DFT results

compound; symmetry; system; method; result
MgCN2; R-3m; at p = 12 GPa; PBEsol; volume 9.8 Å3/atom
PbB2S4; I422; -; PET-OMAD-S (machine-learned potential); B_0 52 GPa